Computed values

Crystal & System & Theory & Remark & Result \\
\hline
hydroxylated wurtzite ZnO(0001), with 5.6 bridging OH per nm² & C atom (in C4H13N2OSn; bonded to 3 H and N; one of 4 alike) of the adsorbed product of the step O-Sn(NMe2)3* + H2O → O-Sn(NMe2)2(OH)* + HNMe2 (earlier: Sn(NMe2)4 binds at O-H and loses NMe2 as HNMe2), coverage 0.92 per nm² & r2SCAN+rVV10 & the slab has an unscreened polarization field; the product may have lower forms & shortest C–H bond length 1.09 Å; C-H bond length (max) 1.10 Å; d_C-N 1.45 Å; z coordinate relative to the highest non-hydrogen atom of the slab without adsorbate 3.8 Å \\
atomic Al adsorbed on Al-terminated Al3Ti(110) precovered with 5.7 Al(CH3) per nm² & slab cell with a surface area of 1.4 nm² & optB88-vdW//rev-vdW-DF2 & the same calculation in rev-vdW-DF2 missed its lab check on clean surfaces; the layer rearranges into a lower form than its reference; the search may have missed a lower arrangement of the layer & E_form relative to bulk Al -0.19 eV; ΔE_ads relative to the clean surface (positive = weaker adsorption) -0.19 eV \\
reaction Rh(EtCp)(CO)2(g) → Rh(s) + cyclo[C(CHCH3)CHCHCHCH](g) + 2 CO(g) + 1/2 H2(g) & - & CCSD(T) with measured sublimation enthalpies & - & enthalpy of reaction at 298 K 1.85 eV \\
aqueous hydrolysis of the Si–P bond in the SiF3–PH2 cluster model of P-doped Si & pure water, 3 explicit water molecules added, via the associative pathway & r2SCAN-D4/SMD//B3LYP-D4 & this method missed its lab check & Gibbs free energy at 25 °C of adduct intermediate Int1 referenced to the infinitely separated reactants 6.9 kJ mol⁻¹; Gibbs energy ΔG of the 2nd intermediate (addition complex) relative to the infinitely separated reactants at 25 °C 5.7 kJ mol⁻¹; G(TS3, 2 H transfers) − ΣG(isolated reactants) at 25 °C 26.9 kJ mol⁻¹; Gibbs energy ΔG at 25 °C of the third intermediate (an adduct) referenced to infinitely separated reactants 1.8 kJ mol⁻¹; G_rel of the 4th intermediate (adduct, 25 °C, separated reactants as reference) -36.1 kJ mol⁻¹; free energy of TS5 with respect to the isolated reactants, Si-P rupture plus H transfer, 25 °C -30.5 kJ mol⁻¹ \\